1. Sc-substituted wurtzite AlN (33.3% of all cation sites) with substitution limited to every second c-plane cation layer, mechanically free, Al$_{32}$Sc$_{16}$N$_{48}$ cell, lowest of the unconstrained pathways found for reversing the polarization of 48 formula units: r²SCAN+rVV10 volume per cation at the transition state 23.65 Å³, (c/a)_TS 1.588, computed electronic band gap (at the transition state) 3.30 eV
2. amorphous InGaZnO$_4$ generated with a cooling rate of 270 K/ps, In atom (bonded to 6 O; 2.73 Å from the defect) at interstitial H (charge -1; as a hydroxyl; nearest metals In at 2.6 Å, In at 2.7 Å, Ga at 2.8 Å, In at 2.8 Å and In at 3.0 Å): r2SCAN (remark: not checked against measurements; a learned potential made the glass; metals trap two of the electrons, and in HSE06 such forms are almost never as stable as charge +1; includes a lasting rearrangement of the glass; without the cell's charged background, about 0.2 eV higher per unit of positive charge; with the core hole its sign may differ) In 1s binding energy shift in the initial-state approximation, relative to the In mean in the pristine film 0.46 eV, In 1s binding energy shift in the initial-state approximation, relative to the same atom without the defect 0.50 eV
3. interstitial O at the Σ3 (111)[1-10] symmetric tilt grain boundary in fluorite NiSi2, 0.88 nm² per solute atom: PBEsol (remark: not checked against measurements) ΔW$_{sep}$ per solute atom (Rice-Wang), solute at the most stable site of either fracture surface, negative for embrittlement 0.20 eV
4. bare MgO(100), reaction Mg* + 2 H(Me2amd)(g) → Mg vacancy holding 2 H + Mg(Me2amd)2(g) (Me2amd = N,N'-dimethylacetamidinate) at a top Mg atom (originally bonded to 5 O), 1.41 nm² cell: HSE06-D3(BJ)//r²SCAN+rVV10 (remark: r2SCAN+rVV10 missed its lab check on which materials etch) net reaction energy per atom removed 1.88 eV